* a shorted capacitor of polar (Pca21) Hf0.5Zr0.5O2 (001) between Ta-ended TaN(111) electrodes, 8 cation planes thick, ordered alloy, rock-salt TaN strained to fit the film, abrupt single-domain model, polarization counted from cubic fluorite, with 1/2 O added for each outermost cation at its top interface, polarized away from the top interface, planes counted from the interface that the polarization points away from: r2SCAN+rVV10 (remark: not checked against measurements; an electrode reconstructed) out-of-plane polar cation–anion displacement in cation layer 1 0.37 angstrom, out-of-plane polar cation–anion displacement in cation layer 2 0.32 angstrom, out-of-plane polar cation–anion displacement in cation layer 3 0.33 angstrom, out-of-plane polar cation–anion displacement in cation layer 4 0.33 angstrom, out-of-plane polar cation–anion displacement in cation layer 5 0.34 angstrom, out-of-plane polar cation–anion displacement in cation layer 6 0.34 angstrom
* wurtzite Al0.67Sc0.33N(0001) film sandwiched between two Mo(110) electrodes under short-circuit boundary conditions, 8 cation planes thick, ordered alloy with zigzag chains of the rarer cation, bcc Mo strained to fit the film, abrupt single-domain model, with W in place of the metal of the electrode's first plane at its top interface, polarized away from the top interface, planes counted from the interface that the polarization points away from: r2SCAN+rVV10 (remark: not checked against measurements) out-of-plane polar cation–anion displacement in cation layer 1 0.54 angstrom, out-of-plane polar cation–anion displacement in cation layer 2 0.52 angstrom, out-of-plane polar cation–anion displacement in cation layer 3 0.52 angstrom, out-of-plane polar cation–anion displacement in cation layer 4 0.52 angstrom, out-of-plane polar cation–anion displacement in cation layer 5 0.52 angstrom, out-of-plane polar cation–anion displacement in cation layer 6 0.52 angstrom
* short-circuited TiN(111)/ZnO(0001)/TiN(111) capacitor with a wurtzite film and N-terminated electrodes, 8 cation planes thick, rock-salt TiN strained to fit the film, single domain, planes counted from the interface that the polarization points away from: r2SCAN+rVV10 (remark: not checked against measurements; an electrode reconstructed; an interface reacted) out-of-plane polar cation–anion displacement in cation layer 1 0.54 angstrom, out-of-plane polar cation–anion displacement in cation layer 2 0.60 angstrom, out-of-plane polar cation–anion displacement in cation layer 3 0.61 angstrom, out-of-plane polar cation–anion displacement in cation layer 4 0.62 angstrom, out-of-plane polar cation–anion displacement in cation layer 5 0.62 angstrom, out-of-plane polar cation–anion displacement in cation layer 6 0.62 angstrom